DFT-PBEsol gives the band of the Si-Si stretch of SiH2 bonded to C and Si (mixed with the motion of the slab's own bonds; one mode per cell) at the reacting site after the step SiH3CH3(g) → SiH2CH3* + H* (at an adatom and the nearest rest atom (bare Si and bare Si)) on clean Si(111)-2×2 with adatoms (1.5 nm² per periodic cell) (remark: not checked against measurements; the product may have lower forms) an I_IR per cell (E ⊥ surface) of 0.0 km/mol. DFT-PBEsol gives the band of the bend of OH bonded to Si (the 3rd highest in wavenumber of 3 such; one mode per cell) at the reacting site after the step O-H* + SiMe2(NMe2)2 → O-SiMe2(NMe2)* + HNMe2 on α-cristobalite SiO2(101) with 4.9 single silanols per nm² (1.6 nm² cell) (remark: not checked against measurements; the product may have lower forms; rough, from few k-points) a total in-plane IR intensity per cell (both components added) of 42 km/mol. r²SCAN+rVV10 gives the band of the scissor of NH2 bonded to Hf and Si (mixed with the scissor of NH2 bonded to Hf; 4 modes per cell) at the reacting site after the step N-HfCl3* + NH3 → N-HfCl2(NH2)* + HCl (earlier: HfCl4 binds at N-H and loses Cl as HCl) on β-Si3N4(0001) surface terminated with 6.0 NH2 and 6.0 NH per nm² (1.5 nm² per periodic cell) (remark: not checked against measurements; the product may have lower forms) an I_IR per cell (E ⊥ surface) of 35 km/mol. r²SCAN+rVV10 gives the band of the C-H stretch of CH3 bonded to Si (one mode per cell) at the reacting site after the step SiMe3(NMe2) → SiMe3* + NMe2* on bare α-Al2O3(0001) slab (1.4 nm² per periodic cell) (remark: not checked against measurements; the product may have lower forms) an I_IR per cell (E ⊥ surface) of 0.4 km/mol. r²SCAN+rVV10 predicts that the band of the wag of SiH2 bonded to two Ge (mixed with the bend of SiH bonded to Cl and two Ge; one mode per cell) at the reacting site before the step Cl* + H* → HCl(g) (with both atoms from the first of two neighbouring top atoms that aren't dimerised (SiH-Cl and SiH-H); each site atom also has an outer H) on otherwise H-covered Ge(001)-2×1, with its top layer of Si (2.6 nm² per periodic cell) (remark: not checked against measurements; this method's intensities are noisy on Si and Ge, and weak ones by twofold or more) has an I_IR per cell (E ⊥ surface) of 0.0 km/mol.